## NdAlO₃(112̄0) on top of Si(110), fit 2
r2SCAN+rVV10 with HSE06 band edges results
remark: 4f levels left out
valence band discontinuity ΔE_v (positive if higher in the film): -3.90 eV
conduction band discontinuity ΔE_c (positive if higher in the film): 0.657 eV

## OsP₂(010) on top of Ba₃V₂O₈(0001)
r2SCAN+rVV10 with HSE06 band edges results
valence band discontinuity ΔE_v (positive if higher in the film): 0.271 eV
conduction band discontinuity ΔE_c (positive if higher in the film): -3.69 eV

## Pca21 ZrO2(100) on Pbca HfO2(010), fit 2
r2SCAN+rVV10 with HSE06 band edges results
valence band discontinuity ΔE_v (positive if higher in the film): 0.0957 eV
conduction band discontinuity ΔE_c (positive if higher in the film): -0.413 eV

## Fm-3m MgSe(100) on C2/m Y2Si2O7(110)
r2SCAN+rVV10 with HSE06 band edges results
valence band discontinuity ΔE_v (positive if higher in the film): 2.79 eV
conduction band discontinuity ΔE_c (positive if higher in the film): -1.29 eV

## Sb₂TeSe₂(0001) on top of Dy₂O₃(110)
r2SCAN+rVV10 with HSE06 band edges results
remark: 4f levels left out
valence band discontinuity ΔE_v (positive if higher in the film): 1.44 eV
conduction band discontinuity ΔE_c (positive if higher in the film): -3.55 eV

## Sb₂Te₂Se(0001) on top of SnO₂(101)
r2SCAN+rVV10 with HSE06 band edges results
valence band discontinuity ΔE_v (positive if higher in the film): 2.96 eV
conduction band discontinuity ΔE_c (positive if higher in the film): 0.311 eV

## R3m MoS2(0001) on P-4m2 Ga2AsP(112) [zincblende (110)]
r2SCAN+rVV10 with HSE06 band edges results
valence band discontinuity ΔE_v (positive if higher in the film): -0.215 eV
conduction band discontinuity ΔE_c (positive if higher in the film): -0.564 eV

## P21/c Pb2O3(10-1) on F-43m TiNiSn(110)
r2SCAN+rVV10 with HSE06 band edges results
valence band discontinuity ΔE_v (positive if higher in the film): -1.43 eV
conduction band discontinuity ΔE_c (positive if higher in the film): -0.0416 eV

## Sb₂S₃(100) on top of Mg₂Si(110), fit 2
r2SCAN+rVV10 with HSE06 band edges results
valence band discontinuity ΔE_v (positive if higher in the film): -0.604 eV
conduction band discontinuity ΔE_c (positive if higher in the film): 0.643 eV

## AgInSe₂(110) on top of MoSe₂(0001)
r2SCAN+rVV10 with HSE06 band edges results
valence band discontinuity ΔE_v (positive if higher in the film): -0.470 eV
conduction band discontinuity ΔE_c (positive if higher in the film): -0.988 eV

## HfS₂(0001) on top of CuInTe₂(001)
r2SCAN+rVV10 with HSE06 band edges results
valence band discontinuity ΔE_v (positive if higher in the film): -1.07 eV
conduction band discontinuity ΔE_c (positive if higher in the film): -0.0513 eV

## cubic CdSe(100) on top of hexagonal CdS(101̄0)
r2SCAN+rVV10 with HSE06 band edges results
valence band discontinuity ΔE_v (positive if higher in the film): 0.581 eV
conduction band discontinuity ΔE_c (positive if higher in the film): -0.220 eV

## ZnTe(110) on top of LiTa₃O₈(110)
r2SCAN+rVV10 with HSE06 band edges results
valence band discontinuity ΔE_v (positive if higher in the film): 3.20 eV
conduction band discontinuity ΔE_c (positive if higher in the film): 0.330 eV

## HfS₂(0001) on top of K₂S₃(110)
r2SCAN+rVV10 with HSE06 band edges results
valence band discontinuity ΔE_v (positive if higher in the film): -0.981 eV
conduction band discontinuity ΔE_c (positive if higher in the film): -1.50 eV

## P63/mmc MoTe2(0001) on Fd-3m Si(111)
r2SCAN+rVV10 with HSE06 band edges results
valence band discontinuity ΔE_v (positive if higher in the film): -0.0690 eV
conduction band discontinuity ΔE_c (positive if higher in the film): 0.0238 eV

## B₆O(0001) on top of hexagonal MoTe₂(0001)
r2SCAN+rVV10 with HSE06 band edges results
valence band discontinuity ΔE_v (positive if higher in the film): -1.98 eV
conduction band discontinuity ΔE_c (positive if higher in the film): -0.386 eV